Calculated properties

B2 CoFe in Pm-3m, -3% uniaxial strain along [110], other dimensions held by WC -> magnetic moment 2.2 μB/atom [measured: unstrained CoFe (CsCl type (B2), Pm-3m): saturation moment per atom 2.35 μB (atomically ordered)]
WMo2ReSe8 in P-6m2, ε_biax = +2% in the (0001) plane, all other strains zero by PBE+D3(BJ) -> magnetic moment 0.0 μB/atom
LaFeTi2O6 in I-42m, using the LaFeSc2O6 cell parameters by PBE+U -> magnetic moment 0.4 μB/atom
Mn3Co3Pt2 in P4mm, +1% isotropic strain within the (001) plane by DFT-LDA (remark: not the ground state) -> magnetic moment 2.0 μB/atom
Cr3Mn3O8 in P-1 by r2SCAN meta-GGA -> magnetic moment 0.1 μB/atom
Ba3Co4Pt4 in Cmcm by GGA-PBE -> magnetic moment 0.7 μB/atom
Sr2NiTeO6 in I4/m by GGA-PBE (remark: not the ground state) -> magnetic moment 0.2 μB/atom
SrMn4Cu5Zn2 in P4/mbm by GGA-PBE -> magnetic moment 1.2 μB/atom